Computed values

Calculations on Bi2O2S (Pnnm) with an optimally tuned hybrid with spin-orbit coupling yield a calculated electronic band gap of 1.31 eV.
With HSEsol, we obtain for CsYSnS4 (P-1) a calculated electronic band gap of 2.52 eV.
Calculations on Li2HgSnTe4 (I-42m) with HSE06+D3 yield a calculated electronic band gap of 1.34 eV.
With r2SCAN+D4, we obtain for ThPo2Te3 (Cmcm) (remark: without spin-orbit coupling) a calculated electronic band gap of 0.00 eV.
Calculations on Y7ScO12 (R-3) with HSE06 yield a calculated electronic band gap of 5.93 eV.
With HSE06, we obtain for BeB2CN4 (Pmmn) a calculated electronic band gap of 3.87 eV.
With DD-r2SCANH with spin-orbit coupling, we obtain for CsRbMgGeTe4 (I222) a calculated electronic band gap of 1.73 eV.
With HSE06, we obtain for As2Te2Se (C2/m) a calculated electronic band gap of 1.01 eV. As measured, As2Te2Se (amorphous) has an optical gap of 0.89 eV (optical absorption edge).
Calculations on Li2PdH3 (Cmmm) with r2SCAN yield a calculated electronic band gap of 0.00 eV.
Calculations on Ge4MoReN8 (Pmma) with r2SCAN yield a calculated electronic band gap of 0.00 eV.
Calculations on PbAs2Te4 (C2/m) with r2SCAN+rVV10 yield a calculated electronic band gap of 0.64 eV.
Calculations on LiInSnGeN4 (Pc) with r2SCANh yield a calculated electronic band gap of 2.26 eV.
With r2SCANh, we obtain for ScP (F-43m) a calculated electronic band gap of 2.48 eV. Experiment gives ScP (Fm-3m) a band gap of 1.1 eV.
With HSE06, we obtain for CdSiN2 (I-42d) a calculated electronic band gap of 3.06 eV.
With r2SCAN, we obtain for ZnInAlO4 (P2/m) a calculated electronic band gap of 2.30 eV.
With r2SCAN, we obtain for kappa-Al2O3 a calculated electronic band gap of 5.99 eV. Experiment gives Al2O3 (phase not stated) a band gap of 8.8 eV (direct).